Calculated properties

Crystal & Space group & Case & Functional & Remark & Result \\
\hline
Ca2C3 (calcium carbide) & C2/m & - & r2SCAN+rVV10 & - & cell volume per atom 14 A^3/atom \\
Co2Sc2Se5 & Cm & - & r2SCAN+rVV10 & - & cell volume per atom 23 A^3/atom \\
Rb3Y2(AsO4)3 & C2 & - & DD-RSH-CAM with spin-orbit coupling & - & calculated excess of the smallest direct bandgap over the fundamental bandgap at the DD-RSH-CAM level 0.07 eV \\
3R-YCuO2 & - & species: O2, start: crystal & r2SCAN meta-GGA & the crystal is unstable & energy release (−ΔE) on reactive uptake of O2 3.42 eV per molecule \\
Co2GeO5 & C2/c & - & r2SCAN+U & - & magnetization M 0.0 μ_B/atom \\
monoclinic Cu2GeS3(010) surface & Cc & - & r2SCAN meta-GGA & - & surface energy 0.5 J/m² \\
NiIn2O5 (nickel indium oxide) & P2_1/c & - & r2SCAN+U & - & density 6.77 g cm⁻³; decomposition energy ΔEd (compound minus competing phases) 249 meV/atom \\
AgGaGe2As4 & I-4 & start: HSE06 & G₀W₀@HSE06 with spin-orbit coupling & - & G0W0 class margin 0.13 eV; signed inversion gap at the G0W0 level (negative when bands are inverted) 0.13 eV \\
Zn-In-Bi compound Zn3InBi3 & P-62m & - & r2SCAN+rVV10 & - & formation enthalpy 0.2 eV atom⁻¹ \\
CsRb2AuPb3Sn & Pmn21 & (001) surface & r2SCAN+rVV10 & - & surface energy 0.3 J/m² \\
Ca3Fe2Si4O14 & C2/c & - & r2SCAN+U & - & maximum atomic magnetic moment μ_max 3.89 μB; saturation magnetization 0.00 T; E(lowest non-FM order) − E(FM) -55 meV per magnetic atom \\
ScSbSe2 & P2_1/m & - & r2SCAN+rVV10 & - & density 5.13 g cm⁻³; decomposition energy ΔEd (compound minus competing phases) 33 meV/atom; cohesive energy of the solid 4.37 eV atom⁻¹ \\